Simulation summary

| formula | case | method | remark | result |
|---|---|---|---|---|
| O vacancy near the interface of HfO2/SiO2 on Si(001) | 4.5 Å into the amorphous HfO2 from interface 2, the first interface of SiO2 with HfO2, total charge 0, reaction: the O vacancy + H2 → 2 H on its cations | RPBE | one path at one site in one model; not checked against measurements | energy of the reaction-path starting point relative to the neutral site and H2 at infinite separation 0.55 eV; saddle-point energy relative to the neutral site and H2 at infinite separation 0.86 eV; ΔE_FS vs. neutral site + H2(g) -0.83 eV |
| normal Si-Si bond near the interface between Si(001) and Si4O5N2 | 1.0 Å into the Si from interface 1, total charge 0, reaction: Si-Si + H2 → Si-H + H-Si | r2SCAN | one path at one site in one model; not checked against measurements | energy of the reaction-path starting point relative to the neutral site and H2 at infinite separation -0.03 eV; saddle-point energy relative to the neutral site and H2 at infinite separation 2.10 eV; ΔE_FS vs. neutral site + H2(g) 0.43 eV |
| near-interfacial V_O in an amorphous HfO2/SiO2 bilayer, both layers amorphous | 5.4 Å into the amorphous SiO2 from interface 1, total charge 0, reaction: Si-Si + H2 → Si-H + H-Si | RPBE | one path at one site in one model; not checked against measurements | energy of the reaction-path starting point relative to the neutral site and H2 at infinite separation 0.05 eV; saddle-point energy relative to the neutral site and H2 at infinite separation 3.58 eV |
| near-interfacial V_O in an amorphous SiO2/InGaZnO4 bilayer, both layers amorphous | 1.3 Å into the amorphous InGaZnO4 from interface 1, total charge 0, reaction: the O vacancy + H2 → 2 H on its cations | r2SCAN | one path at one site in one model; not checked against measurements | energy of the reaction-path starting point relative to the neutral site and H2 at infinite separation 0.85 eV; saddle-point energy relative to the neutral site and H2 at infinite separation 1.47 eV; ΔE_FS vs. neutral site + H2(g) 0.63 eV |
| O vacancy near the interface of SiO2 on both polar faces of 4H-SiC | 3.5 Å into the amorphous SiO2 from interface 1, the Si face, (0001), of 4H-SiC against SiO2, total charge 0, reaction: Si-Si + H2 → Si-H + H-Si | r2SCAN | one path at one site in one model; not checked against measurements | energy of the reaction-path starting point relative to the neutral site and H2 at infinite separation 0.26 eV; saddle-point energy relative to the neutral site and H2 at infinite separation 1.95 eV; ΔE_FS vs. neutral site + H2(g) -1.03 eV |